Compound & Symmetry & System & Functional & Calculated energy band gap [eV] \\
\hline
trigonal In$_{2}$AlSbAs$_{2}$ & P3m1, #156 & under biaxial strain of +1.6% in the (0001) plane, other dimensions fixed & GGA-PBE & 0.00 \\
monoclinic Sb$_{6}$C$_{5}$O$_{5}$ & Cm, #8 & - & HSEsol & 0.57 \\
hexagonal Pt$_{6}$Au$_{5}$Zn & P$\bar{6}$m2, #187 & under biaxial strain of +1.6% in the (10$\bar{1}$0) plane, other dimensions fixed & PW91 & 0.00 \\
orthorhombic TiZr$_{2}$NbSi$_{4}$ & Pmm2, #25 & - & GGA-PBEsol & 0.00 \\
tetragonal InGa$_{4}$As$_{2}$Sb$_{3}$ & I$\bar{4}$m2, #119 & - & PBE+D3(BJ) & 0.00 \\
SrMg2Bi2 & P-3m1 & +2.4% uniaxial strain along [11-20] & DFT-LDA & 0.51 \\
ordered Mo$_{0.75}$W$_{0.25}$S$_{2}$ & - & atomically thin sheet & HSE06@PBE & 2.19 \\
Cs3ClBr2 & P-6m2 & - & GW (G0W0 from PBE) & 6.82 \\
tetragonal CaSrTi$_{2}$O$_{6}$ & P4/mmm, #123 & lattice fixed to that of CaSrSn$_{2}$O$_{6}$ & GGA-PBEsol & 1.57 \\
monoclinic Ge$_{2}$BiSbTeSe$_{4}$ & Cm, #8 & (100) in-plane biaxial strain of -2.4% & HSE06@PBE & 0.34 \\
tetragonal TaRhCu$_{2}$ & P4/mmm, #123 & - & GGA-PBE & 0.00 \\
hexagonal AlCuO$_{2}$ & P6$_{3}$/mmc, #194 & lattice fixed to that of ScCuO$_{2}$ & HSE06+D3(BJ)-ATM & 2.43 \\